DFT results

## Si(001)-(2×1)-Cl surface, reaction P(SiH3)3(g) + Cl* → P(SiH3)2* + SiH3Cl(g) (exchange with a surface group; the two bonds swap partners) at a surface Ge atom next to Ge, 2.36 nm² simulation cell
HSE06-D3(BJ)//r²SCAN+rVV10 results
remark: not checked against measurements
adsorption energy prior to reaction, negative for binding: -0.44 eV
E<sub>rxn</sub> (separated products vs. separated reactants): -0.47 eV
energy of the adsorbed products relative to the separated reactants, before desorption: -0.23 eV

## bare Ge(100), with buckled dimers (p(2×2)), etch step PF3(g) → F (on 1 Ge) + PF2 (on 1 Ge) (PF3 breaking its P-F bond), 1.28 nm² cell
HSE06-D3(BJ)//r²SCAN+rVV10 results
remark: not checked against measurements
pre-reaction adsorption energy (negative = favorable): -0.78 eV
energy change on forming the product from the separated reactants: -0.51 eV

## (101) surface of α-cristobalite SiO<sub>2</sub> with a single-silanol density of 4.9 nm⁻², etch step (*O)3SiCl + Cl2(g) → (*O)2SiCl2 + *OCl (Cl2 breaking the Si-O back bond), lateral cell size: 1.63 nm²
HSE06-D3(BJ)//r²SCAN+rVV10 with a ωB97M-V cluster correction results
remark: not checked against measurements
pre-reaction adsorption energy (negative = favorable): -0.35 eV
energy change on forming the product from the separated reactants: 2.12 eV

## H-covered Si(001)-2×1 with unrebonded SB steps, reaction Si3H8(g) + H* → SiH3* + Si2H6(g) (exchange with a surface group; the molecule's Si atom gives one of its own H atoms to the leaving group, and takes the surface's) at a surface Si atom at a step's edge, 4.73 nm² cell
rev-vdW-DF2//r²SCAN+rVV10 results
remark: not checked against measurements
adsorption energy prior to reaction, negative for binding: -0.37 eV
E<sub>rxn</sub> (separated products vs. separated reactants): -0.09 eV
energy of the adsorbed products relative to the separated reactants, before desorption: -0.37 eV
energy needed to release the adsorbed product into the gas phase: 0.28 eV

## hydroxylated monoclinic ZrO2(-111), with 4.5 bridging OH per nm², reaction (O)2Zr(NMe2)2* + H2O → (O)2Zr(NMe2)(OH)* + HNMe2 (co-reactant's ligand exchange; following O-H* + Zr(NMe2)4 → O-Zr(NMe2)3* + HNMe2 and then O-H* + O-Zr(NMe2)3* → (O)2Zr(NMe2)2* + HNMe2; the grafted Zr is bonded to four O of the surface), 1.33 nm² cell
r²SCAN+rVV10 results
remark: not checked against measurements
adsorption energy prior to reaction, negative for binding: -1.45 eV
E<sub>rxn</sub> (separated products vs. separated reactants): -0.01 eV
reaction energy at the most stable site found, from separated reactants to separated products: -0.79 eV
energy of the adsorbed products relative to the separated reactants, before desorption: -1.45 eV
energy needed to release the adsorbed product into the gas phase: 1.45 eV

## (0001) surface of β-Si<sub>3</sub>N<sub>4</sub> covered with 6.0 F/nm² and 6.0 NH/nm², etch step (*N)SiF3 + CHF3(g) → *N(CHF2) + SiF4(g) (CHF3 breaking the last Si-N back bond; once the site has reacted with 2 HF), in-plane supercell area: 1.50 nm2
ωB97M-V//r²SCAN+rVV10 results
remark: not checked against measurements
pre-reaction adsorption energy, negative for a bound state: -0.37 eV
reaction energy at infinite separation of both reactants and products: -0.37 eV
reaction energy from the separated reactants to the separated products, at the best site found: -0.61 eV
ΔE from separated reactants to adsorbed products, prior to desorption: -0.70 eV

## SiC (4H polytype, (0001) surface, each top Si singly H-terminated), etch step (*C)3SiF + HF(g) → (*C)2SiF2 + *CH (HF breaking the Si-C back bond), lateral cell size: 0.98 nm²
HSE06-D3(BJ)//r²SCAN+rVV10 with a ωB97M-V cluster correction results
remark: not checked against measurements; on the hexagonally stacked one of this polytype's two terraces
pre-reaction adsorption energy (negative = favorable): -0.23 eV
energy change on forming the product from the separated reactants: 0.81 eV

## amorphous AlOF, ligand transfer F* + Sn(acac)2 → acac* + SnF(acac), which hands acac to a top Al atom (originally bonded to 4 F and 2 O), 1.39 nm² cell
r²SCAN+rVV10 results
remark: not checked against measurements; one site of one small amorphous model; the starting site has a lower form
pre-reaction adsorption energy, negative for a bound state: -1.91 eV
ΔE from separated reactants to adsorbed products, prior to desorption: 0.21 eV
energy change of reaction at infinite separation of reactants and products, using the lowest-energy form of the surface found: -0.91 eV

## F-covered amorphous HfO<sub>2</sub> (6.7 F atoms/nm²), ligand transfer F* + AlCl(CH3)2 → Cl* + AlF(CH3)2, which hands Cl to a top Hf atom (originally bonded to 5 F and 1 O), in-plane supercell area: 1.19 nm2
HSE06-D3(BJ)//r²SCAN+rVV10 results
remark: not checked against measurements; one patch of a glass that a learned potential made; the surface is metastable, as it has a lower form
pre-reaction adsorption energy, negative for a bound state: -2.06 eV
reaction energy at infinite separation of both reactants and products: -0.01 eV
ΔE from separated reactants to adsorbed products, prior to desorption: -1.91 eV
energy of the desorbed gaseous product relative to its adsorbed state: 1.90 eV

## anatase TiO<sub>2</sub>(101) without adsorbates, etch step HCl(g) → Cl (on 1 Ti) + H (on 1 O) (HCl splitting its H-Cl bond, starting over Ti and O), in-plane supercell area: 1.16 nm2
rev-vdW-DF2//r²SCAN+rVV10 results
remark: not checked against measurements
pre-reaction adsorption energy, negative for a bound state: -0.49 eV
energy of the product relative to the separated reactants: -0.89 eV

## hydroxylated α-Al<sub>2</sub>O<sub>3</sub>(0001) surface (15.3 bridging OH nm⁻²), reaction O-Hf(NEtMe)3* + H2O → O-Hf(NEtMe)2(OH)* + HNEtMe (co-reactant's ligand exchange; following O-H* + Hf(NEtMe)4 → O-Hf(NEtMe)3* + HNEtMe; the grafted Hf is bonded to one O and two OH of the surface), 1.37 nm² simulation cell
r²SCAN+rVV10 results
remark: not checked against measurements
adsorption energy prior to reaction, negative for binding: -0.66 eV
E<sub>rxn</sub> (separated products vs. separated reactants): -0.72 eV
reaction energy at the most stable site found, from separated reactants to separated products: -0.81 eV
energy of the adsorbed products relative to the separated reactants, before desorption: -1.30 eV
energy needed to release the adsorbed product into the gas phase: 0.57 eV

## wurtzite-phase ZnO(0001) ALD starting surface with 5.6 bridging hydroxyls (OH) per nm², reaction O-GaMe2* + H2O → O-GaMe(OH)* + CH4 (co-reactant's ligand exchange; following O-H* + GaMe3 → O-GaMe2* + CH4; the grafted Ga is bonded to one O and one OH of the surface), 1.08 nm² simulation cell
r²SCAN+rVV10 results
remark: not checked against measurements; the polar slab has an unscreened field
adsorption energy prior to reaction, negative for binding: -1.26 eV
E<sub>rxn</sub> (separated products vs. separated reactants): -1.32 eV
reaction energy at the most stable site found, from separated reactants to separated products: -1.46 eV
energy of the adsorbed products relative to the separated reactants, before desorption: -1.61 eV
energy needed to release the adsorbed product into the gas phase: 0.29 eV